Simulation summary

compound & symmetry & method & remark & energy relative to the bcc structure [meV/atom] \\
\hline
Mo & P63/mmc & LDA & doubtful: it includes the strain energy of another functional's geometry & 450.1 \\